DFT results

According to r2SCAN, B2 cobalt aluminide ([110], [001] shear strain component = +3.6%) has a lowest ω_opt(Γ) (< 0 if imaginary) of 322.7 cm-1.
At the PBEsol level, SnCdAg₂Se₄ in I-42m ((110) in-plane biaxial strain of +3%) shows a lowest ω_opt(Γ) (< 0 if imaginary) of 30.94 cm-1.
At the PBEsol level, La4Fe2Zn2BC in I4/mmm shows a lowest ω_opt(Γ) (< 0 if imaginary) of -76.38 cm-1.
At the HSE06 level, Zn₆S₃Se₂Te in P3m1 (under biaxial strain of +1.5% in the (0001) plane, other dimensions fixed) shows a lowest ω_opt(Γ) (< 0 if imaginary) of 33.39 cm-1.